crystal, symmetry, case, functional, remark, net spin moment of the cell [μB], largest spin moment on one atom [μB]
Zn₂CdS₃, P3m1, "Cu_Zn (site 2 of 4), 1 in 12", PBE, "doubtful: the moment doesn't fit the electron count, so bands are partly filled on this k-mesh", 0.750, 0.252
ScInN2, R-3m, "Ti substituting for Sc, 1 in 7", LDA, doubtful, 0.333, 0.177